First-principles data

Calculations on Y diffusion by exchange with a vacancy in Nb₂N [#162] (occupying the Nb lattice site, associated with a missing Nb atom) with r2SCAN (remark: not checked against measurements; activation energies built on it missed their lab check) yield an activation energy for migration within the (001) plane of 3.40 eV, an upper limit on the migration energy for diffusion in all three dimensions of 3.64 eV and an energy of the highest solute–vacancy exchange transition state above the lowest-energy solute–vacancy pair of 2.02 eV.

With rev-vdW-DF2//r2SCAN+rVV10, we obtain for ZnEt2 adsorbed on GaN(10-10), with one F on each top Ga and one H on each top N (undissociated, 1.01 molecules/nm²) (remark: not checked against measurements) an electronic adsorption energy ΔE_ads, exothermic negative of -0.64 eV.

Calculations on Au substituting for As (Au(As)) in As₂Se₃ [#12] (Wyckoff position 4i, 3-fold coordinated by Se, average bond length 2.47 Å) with HSE06 yield a shortest Au–Se separation, defect charge -2 of 2.43 angstrom and a displacement of Au from the lattice site in charge state -2 of 1.11 angstrom.

Calculations on a Si vacancy near the interface of Al2O3 on 4H-SiC(0001) (5.9 Å into the 4H-SiC from interface 1, the Si face, (0001), of 4H-SiC against Al2O3, at a site bonded to 4 C) with HSE06 (remark: one site in one model; the defect moves or rebonds away from this site; this method missed its lab check) yield a vertical +2-to-+1 level measured from the valence band maximum of 4H-SiC of 1.77 eV, a Franck-Condon relaxation energy in charge state +1 after the vertical transition from +2 of 0.40 eV, a vertical +1-to-+2 level measured from the valence band maximum of 4H-SiC of 0.94 eV, a Franck-Condon relaxation energy in charge state +2 after the vertical transition from +1 of 0.43 eV and a mass-weighted distortion ΔQ (+2/+1) of 0.8 amu^½ Å.

With PBEsol ΔSCF on r2SCAN+rVV10 geometries, we obtain for a C atom (bonded to 3 C, and to W of the surface) of intact adsorbed Pt(MeCp)Me3 on adsorbate-free W (110) facet (surface coverage 0.88 nm⁻²) (remark: not checked against measurements; partly dissociated, with a bond stretched by over 18%; at best metastable, as a reacted form is lower) a core-level C 1s binding-energy shift (relative to C bonded to 3 C and Pt in gaseous Pt(MeCp)Me3, after adding the adsorbate-free surface's work function) of -1.00 eV.

With HSE06, we obtain for the Ti-N pair (Ti(Hf)–N(O)) in hafnon (HfSiO₄) (most stable configuration of each charge state) (remark: the supercell may bias an open shell's anisotropy; not checked against measurements) a dE_f/dε for biaxial strain in the (001) plane, tension positive, q = 0 of 123 meV/%, a lowest slope of formation energy vs. tensile strain among defect orientations, uniaxial stress along [100], charge 0 of 43 meV/% and a dE_f/dε for uniaxial stress ∥ [100] (ε > 0 in tension, q = 0, max. over orientations) of 74 meV/%.

Calculations on a Si vacancy with added H (charge 0; spin moment 1 μB; 3.0 Å into the Si from the interface; nearest its centre are H at 0.6 Å, Si at 1.8 Å and Si at 2.1 Å) in a stack of Si(001)–SiO₂ interface model 3 with PBEsol on HSE06 geometries (remark: atoms' shifts narrowly missed their lab check; one small model of the interface; atoms move off their sites) yield a defect-induced chemical shift of the silicon 2p binding energy (initial state, one atom, higher-valued of 2 environments at 3.9 Å from the defect centre) of 0.18 eV, a defect-induced O 1s core-level binding-energy shift without final-state effects, for an individual atom 4.1 Å from the defect centre of 0.07 eV, a defect-induced Si 2p core-level binding-energy shift without final-state effects, for an individual atom 4.1 Å from the defect centre of 0.17 eV, a defect-induced Si 2p core-level binding-energy shift without final-state effects, for an individual atom 4.2 Å from the defect centre of -0.11 eV and a defect-induced Si 2p core-level binding-energy shift without final-state effects, for an individual atom 4.5 Å from the defect centre of -0.09 eV.

With HSE06, we obtain for O vacancy with added N near the amorphous Al₂O₃/amorphous InGaZn₄O₇ interface (d_int = 1.0 Å (in a-InGaZn₄O₇, from interface #1)) (remark: one site in one model; a metastable level; the glass itself may hold the carrier; includes a wider rearrangement of the stack; this method missed its lab check) a +4/+3 CTL referenced to the VBM of amorphous InGaZn₄O₇ of 0.74 eV.

With rev-vdW-DF2 on r2SCAN+rVV10 geometries, we obtain for one H2 molecule in amorphous Sc₂O₃ network (at one cell's bottleneck, in a ring of 4 Sc and 4 O atoms, centred 1.71 Å from the nearest atom of the undisturbed glass, closest contact H to O 1.76 Å) (remark: not checked against measurements; a learned potential made the glass; for the intact gas, which may also react with the glass) a permeation barrier (highest point on the lowest-barrier path through the glass, relative to the free gas) of 1.85 eV and a percolation barrier for diffusion through the glass, measured from the deepest site of 1.28 eV.

Calculations on the band of the symmetric Si-C stretch of CH3 bonded to Si (mixed with the symmetric Si-O stretch of O bonded to two Si; one mode per cell) at the reacting site before the step O-SiMe3* + ZrCp(NMe2)3 → O-Zr(C5H5)(NMe2)2* + SiMe3(NMe2) (earlier: SiMe3(NMe2) binds at O-H and loses NMe2 as HNMe2) on α-cristobalite SiO₂(101) with a single-silanol density of 4.9 nm⁻² (cell covering 1.6 square nanometres) with rev-vdW-DF2 (remark: not checked against measurements; less sure, as it couples to atoms that were held) yield an infrared intensity per cell for polarization perpendicular to the surface of 5.1 km/mol.

With ωB97M-V/SMD//B3LYP-D4, we obtain for the first activated complex formed as NH₃ splits the tantalum–oxygen bond of TaO(OH)₂-OTaO(OH)₂ (a cluster mimicking Ta₂O₅) in aqueous solution (3 further explicit waters, etchant at 1 mol/L, a path on which the metal first binds the new group; at this point: Ta-N forms and H transfer) a Ta-O Wiberg bond order (bond to the leaving group) of 0.48, an intrinsic atomic orbital partial charge on the central tantalum atom of 1.94 e, a partial charge on the leaving oxygen from intrinsic atomic orbital analysis of -0.79 e and a WBI(Ta–N, forming) of 0.07.

With optB88-vdW//rev-vdW-DF2, we obtain for the reaction Mo(CH2CHCH2)Cp(CO)2* → Mo(cyclo[CCHCHCHCH])(CH2CHCH2)(CO)2* + H* on Mo(321) precovered with 10.8 H per nm² (1.67 nm² cell) (remark: the same calculation in rev-vdW-DF2 missed its lab check on clean surfaces' barriers; the barrier may be too high, as the path starts above the reactants' lowest state; the barrier may be too low, as DFT didn't follow the whole path; the clean surface was searched harder than the layer) a change in transition-state energy from the clean surface, with both energies relative to the gas of 2.55 eV.

With transition-state theory with Eckart tunneling on ωB97M-V//ωB97X-D3(BJ), we obtain for the gas-phase ligand exchange NiCp(NO) + AlCl3 → NiCl(NO) + AlCpCl2 (remark: not checked against measurements; in ωB97M-V at 300 °C it's limited by the products' separation, so only an upper bound; spin-contaminated; one step's saddle wasn't found in DFT; overstated, as the saddle lies below the reactants) a log10(k_∞/k_coll) at 100 °C of -10.8, a log10(k_∞/k_coll) at 200 °C of -8.3, a log10(k_∞/k_coll) at 300 °C of -6.6 and a log10(k_∞/k_coll) at 400 °C of -5.5.

Calculations on a Ta atom (bonded to 5 Cl, and to Ge of the surface) of intact adsorbed TaCl5 on bare Si0.5Ge0.5(100), with buckled dimers (p(2×2)) (coverage 0.82 per nm²) with r2SCAN ΔSCF on r2SCAN+rVV10 geometries (remark: not checked against measurements; one random arrangement of the alloy; partly dissociated, with a bond stretched by over 18%; less sure for a transition metal in a compound) yield an initial-state term of ΔE_B(Ta 4f7/2) relative to Ta attached to 5 Cl in TaCl₅ gas of -0.40 eV.

With LAK on r2SCAN geometries, we obtain for a Zn atom (bonded to 4 O; 3.10 Å from the defect) at an O vacancy (charge +2; the missing O was bonded to 3 In; nearest metals In at 2.3 Å, In at 2.3 Å, In at 2.4 Å, Zn at 3.1 Å and In at 3.6 Å) in amorphous InZnO_x (In/Zn = 2/1) (remark: such values missed their lab check; a learned potential made the glass) a QCC C_Q for Zn-67 of 17.2 MHz.

With DD-PBE0 on HSE06 geometries, we obtain for Y on Zr's site next to Y on Zr's site in monoclinic ZrO2 [P21/c] (charge -1, spin 1/2, about C1 symmetry, nucleus: Y with 7 O at 2.18 to 2.32 Å, part of the defect, 2.27 Å from the atom with the most spin) (remark: this charge is never the stable one; the isotropic part lacks core polarization) a ⁸⁹Y isotropic hyperfine coupling constant of 4.60 MHz and an anisotropic ⁸⁹Y hyperfine parameter b (A∥ = a + 2b) of -0.19 MHz.

With PBEsol, we obtain for the band of the rock of CH3 bonded to N (mixed with the antisymmetric N-C stretch of CH3 bonded to N; the 3rd highest in wavenumber of 3 such; 6 modes per cell) at the reacting site after the step Ge-H* + Hf(NMe2)4 → Ge-Hf(NMe2)3* + HNMe2 on H-terminated Ge(111) (one H per surface Ge atom) (cell covering 1.2 square nanometres) (remark: not checked against measurements; the product may have lower forms) an infrared intensity per cell for polarization perpendicular to the surface of 0.0 km/mol.

Calculations on the gas-phase protolysis Nb(NH2)F4 + NH3 → Nb(NH2)2F3 + HF with PW6B95-D3(BJ)//ωB97X-D3(BJ) (remark: the same calculation in ωB97M-V missed its lab check on transition metals' reaction enthalpies) yield a Δ_rH(298 K) of 75.4 kJ/mol.

Calculations on the homogeneous gas reaction in which SiH₂I₂ and SiCl₄ swap ligands to yield SiHClI₂ and SiHCl₃ with transition-state theory with Eckart tunneling on CCSD(T)//ωB97X-D3(BJ) (remark: not checked against measurements; its basis overbinds saddles with such heavy atoms, so the barrier is probably too low) yield a log₁₀ of the second-order rate constant (cm³ molecule⁻¹ s⁻¹) in the infinite-pressure limit at 100 °C of -41.3, a log₁₀ of the second-order rate constant (cm³ molecule⁻¹ s⁻¹) in the infinite-pressure limit at 200 °C of -35.9, a log₁₀ of the second-order rate constant (cm³ molecule⁻¹ s⁻¹) in the infinite-pressure limit at 300 °C of -32.3 and a log₁₀ of the second-order rate constant (cm³ molecule⁻¹ s⁻¹) in the infinite-pressure limit at 400 °C of -29.8.

With DD-RSH-CAM, we obtain for Er substituting for Al (Er(Al)) in Al₇GaN₈ [#8] (alloy with ordered site occupancy, 2a crystallographic site with 4 adjacent nitrogen atoms, 1.90 Å away on average) a ZPL (e⁻ capture at q = +1) of 5.28 eV, a reorganisation energy λ for electron capture by a centre of charge +1 of 0.77 eV, a mean phonon energy ħω for electron capture at q = +1 of 69 meV, a lower limit of the Huang-Rhys parameter for electron capture at q = +1 of 11.1, a classical electron capture barrier for charge state +1 of 6.66 eV and an emission maximum assuming radiative electron capture by a center of charge +1 of 4.52 eV.

Calculations on a hydroxyl's O at interstitial H (charge +1) in amorphous oxide with a metal composition of In:Ga:Zn = 1:3:2 with LAK with a full core hole on r2SCAN geometries (remark: such values missed their lab check; a learned potential made the glass; some sites include a lasting rearrangement of the glass) yield an O K-edge XAS centroid shift std. dev. (1σ, 35 sites) of 0.26 eV, a ΔE_centroid(O K-edge), defect minus pristine at the same atom, mean of 3 sites bonded to 2 Ga of 0.81 eV, a shift in the centre of gravity of the O K-edge absorption with respect to the same atom in the absence of the defect, mean across the 5 sites with 1 Ga and 1 Zn bonded neighbours of 0.86 eV, a shift in the centre of gravity of the O K-edge absorption with respect to the same atom in the absence of the defect, mean across the 3 sites with 1 Ga and 2 Zn bonded neighbours of 1.11 eV, a shift in the centre of gravity of the O K-edge absorption with respect to the same atom in the absence of the defect, mean across the 6 sites with 1 In and 1 Ga bonded neighbours of 0.99 eV and a mean change in the first moment of the O K-edge absorption spectrum of each atom on introducing the defect, over the 4 O atoms bonded to 1 In, 1 Ga and 1 Zn of 0.75 eV.

Calculations on the ligand transfer F* + Zn(C2H5)2 → C2H5* + ZnF(C2H5), which hands C2H5 to a top Al atom (originally bonded to 2 O and 2 F) on amorphous Al₂O₃ with 7.2×10¹⁴ F atoms/cm² (simulation cell with a 1.11 nm² cross-section parallel to the surface) with r2SCAN+rVV10 (remark: one patch of a glass that a learned potential made; the surface is metastable, as it has a lower form) yield a zero-point correction to the activation barrier from the adsorbed state of 0.00 eV, a ΔZPE‡ (separated reactants → TS) of 0.03 eV, a zero-point correction to the adsorption energy before reaction of 0.03 eV and a change in zero-point energy from the separated reactants to the separated products of 0.01 eV.

Calculations on the reaction MoO2Br2* + Si* → MoO2Br* + SiBr* on Si-terminated Mo3Si(110) precovered with 11.8 O per nm² (1.35 nm² of surface per periodic cell) with harmonic transition-state theory on r2SCAN+rVV10//rev-vdW-DF2 (remark: the same calculation in rev-vdW-DF2 missed its lab check on clean surfaces' barriers; the surface itself rearranges; the layer rearranges into a higher form than its reference, and a lower one may exist; the layer has a lower arrangement that the search missed; the barrier may be too low, as DFT didn't follow the whole path; DFT didn't follow the whole path) yield a log₁₀(k_1/s⁻¹), forward step, per site with θ = 1 for each adsorbed reactant, T = 200 °C of -11.5, a log₁₀(k_1/s⁻¹), forward step, per site with θ = 1 for each adsorbed reactant, T = 300 °C of -7.2 and a log₁₀(k_1/s⁻¹), forward step, per site with θ = 1 for each adsorbed reactant, T = 400 °C of -4.1.

With RPBE//rev-vdW-DF2, we obtain for CH₂CHNH₂(a) → CHCHNH₂(a) + H(a) on CoSi₂(110)-Co/Si (remark: not checked against measurements) a reaction energy E_rxn, non-interacting separate adsorbates of 0.19 eV.

With LDA, we obtain for (La, Mo) co-doped monoclinic ZrO₂ (P21/c) with 12.5% La and 6.25% Mo on the cation sites (stress-free, Zr₂₆La₄Mo₂O₆₄ SQS supercell, one configuration) (remark: not checked against measurements; the monoclinic phase is strongly distorted) a mean electronic dielectric constant of 5.47.

With PBEsol ΔSCF on r2SCAN+rVV10 geometries, we obtain for a Hf atom (bonded to 4 Cl, and to 2 N of the surface) of intact adsorbed HfCl4 on NH/TiN(111) (1 ML, bulk-continuation N sites) (surface coverage 1.08 nm⁻²) (remark: not checked against measurements; an idealized termination; less sure for a transition metal in a compound) a Hf 4f7/2 BE shift from Hf with 4 bonded Cl neighbors in HfCl₄ vapor (WF of the adsorbate-free surface added) of -5.10 eV.

Calculations on a V_O–2F complex near the Si₄O₅N₂/Si(001) interface (0.6 Å deep in Si, measured from interface 2) with TASK (remark: one site in one model; one charge is only metastable; the same calculation in HSE06 missed its lab check) yield a (+1/0) charge transition level above the Si VBM of -0.85 eV.

With transition-state theory with Eckart tunneling on PBE0-D3(BJ)//ωB97X-D3(BJ), we obtain for the gas-phase abstraction Rh(EtCp)(chd) + F → Rh(cyclo[C(CHCH3)CHCHCHCH])(chd) + HF (chd: 1,3-cyclohexadiene) (remark: not checked against measurements; in ωB97M-V at 300 °C it's limited by collisions, so only an upper bound; overstated, as the saddle lies below the reactants) a log₁₀ of the second-order rate constant (cm³ molecule⁻¹ s⁻¹) in the infinite-pressure limit at 100 °C of -9.3, a log₁₀ of the second-order rate constant (cm³ molecule⁻¹ s⁻¹) in the infinite-pressure limit at 200 °C of -9.2, a log₁₀ of the second-order rate constant (cm³ molecule⁻¹ s⁻¹) in the infinite-pressure limit at 300 °C of -9.2 and a log₁₀ of the second-order rate constant (cm³ molecule⁻¹ s⁻¹) in the infinite-pressure limit at 400 °C of -9.2.

Calculations on C dangling-bond defect with three C back-bonds near the SiO₂/diamond(111) interface (0.9 Å into the diamond from interface 1) with HISS (remark: one site in one model; the same calculation in HSE06 failed its lab check on Si and SiC) yield a transition level above valence band of diamond (+1/0) of 0.14 eV and a transition level above valence band of diamond (0/-1) of 3.76 eV.

Calculations on O at a vacancy of Nb near Nb on Al's site in AlNb₃ [#223] with RPBE + defect scattering theory (remark: not checked against measurements; the lattice has imaginary phonons in one or more functionals; may not be converged with the cell's size; may depend on the cell's size) yield a Δρ_0/c in the dilute limit of 56.9 μΩ cm per at.%.

Calculations on cleavage on the (100) plane of Cu3Au [Pm-3m] (L12 structure, cut between atomic planes 1.87 Å apart, with Cu outermost on one side and Cu and Au on the other) with r2SCAN+rVV10 on r2SCAN geometries (remark: not checked against measurements) yield a Griffith work of fracture after relaxation in a 1×1 in-plane cell (both fracture surfaces together) of 3.67 J/m², an unrelaxed cleavage energy (total for both faces) of 3.73 J/m² and a peak cohesive stress in unrelaxed cleavage, approximated by the stress at r2SCAN's peak-stress opening of 23.0 GPa.

Calculations on Os substituting for Mo (Os(Mo)) in MoP [#187] with PBEsol on r2SCAN geometries (remark: not checked against measurements) yield an Os impurity formation energy, referenced to bulk Os and bulk Mo of 1.58 eV.